First-principles data

amorphous InGaZnO4 (a-InGaZnO4), Zn atom (bonded to 4 O; 2.22 Å from the defect) at interstitial H (charge -1; as a hydroxyl; nearest metals Zn at 2.2 Å, Zn at 2.3 Å, Ga at 2.4 Å, In at 2.7 Å and In at 3.0 Å)
functional: r²SCAN
remark: not checked against measurements; a learned potential made the glass; it may ionize in a larger cell; metals trap two of the electrons, and in HSE06 such forms are almost never as stable as charge +1; includes a lasting rearrangement of the glass; without the cell's charged background, about 0.2 eV higher per unit of positive charge; with the core hole its sign may differ
initial-state chemical shift of the Zn 1s binding energy from its mean in the defect-free film: 0.39 eV
initial-state zinc 1s core-electron binding energy minus that of the same atom without the defect: -0.20 eV